Computed values

r2SCAN predicts that inverse Heusler Fe2CoGa has a largest site-resolved magnetic moment of 2.79 μB, a net magnetization of 1.60 T, an absolute value of the spin polarization at E_F of 51 % and an energy by which FM order is favored over the best competing order of 103 meV per magnetic atom. Experiment gives Fe2CoGa (L2_1, Fm-3m) a saturation moment per atom of 1.27 μB. r2SCAN+U predicts that monoclinic NaFeAs2O7 (P21/c) has a largest site-resolved magnetic moment of 4.03 μB, a net magnetization of 0.00 T and an energy by which FM order is favored over the best competing order of -17 meV per magnetic atom.